Calculated properties

Within r2SCAN+rVV10, HgSiSb2 in I-42d (remark: without scattering by electrons) is found to have a r2SCAN-BTE κ$_l$ ∥ a at 300 K of 1.42 W/(m K), a r2SCAN lattice thermal conductivity κ$_L$ in the b direction at 300 K from the phonon Boltzmann equation of 1.42 W/(m K), a lattice contribution to the c-axis thermal conductivity at 300 K from Boltzmann transport theory at the r2SCAN level of 1.22 W/(m K), a direction-averaged phonon thermal conductivity of the isotopically pure crystal at 300 K from the Boltzmann transport equation with r2SCAN of 1.38 W/(m K) and a maximum directional lattice thermal conductivity at 300 K from the Boltzmann transport equation with r2SCAN of 1.42 W/(m K).
YPt2 in Fd-3m was studied in r2SCAN, where its volumetric mass density equals 14.23 g/cm^3, its energy above the convex hull of competing phases equals 45 meV atom⁻¹, its E$_{coh}$ per atom equals 6.33 eV per atom and its DOS(E$_F$) equals 0.45 per eV per atom.
Within r2SCAN+rVV10, tetragonal ThAsSe in P4/nmm is found to have a volume of 24 Å³/atom.
Within r2SCAN+rVV10, As2P3Se9 in P21/c is found to have a volume of 26 Å³/atom.
CuAu-type NaBi was studied in r2SCAN+rVV10, where its total magnetic moment per atom equals 0.0 μ_B/atom.
Within r2SCAN, tetragonal CaHgSi$_2$P$_4$ in I-4 is found to have a volume of 22 Å³/atom.
Within r2SCAN, Hf3PbN in Cmcm is found to have a formation enthalpy of -0.9 eV per atom.
orthorhombic Sr$_2$CaAlO$_4$F in Fmmm was studied in r2SCAN, where its high-frequency dielectric constant ε$_∞$ (r2SCAN) equals 3.21.